DFT results

| Crystal | Method | Remark | log10 k_fwd (s⁻¹ per site, unit coverages) at 200 °C | log10 k_fwd (s⁻¹ per site, unit coverages) at 300 °C | log10 k_fwd (s⁻¹ per site, unit coverages) at 400 °C | log10 of the site-normalized backward rate constant in s⁻¹ at unit coverages, 300 °C |
|---|---|---|---|---|---|---|
| the reaction Ru(CH2CHCHCH2)* + O* → Ru(CH2CHCHCH)* + OH* on Ru(0001) | harmonic transition-state theory on rev-vdW-DF2 | this method missed its lab check on barriers | -1.6 | 1.0 | 2.9 | 4.3 |